Computed values

Sc solutes at the symmetric Σ7 (21-30)[0001] tilt boundary in hcp Ru, solute concentration per unit boundary area: 1.64 nm⁻² by PBEsol (remark: the same calculation in r2SCAN missed its lab check) => strongest-binding-site segregation energy, relative to the most stable site in bulk Ru (negative if bound) -2.11 eV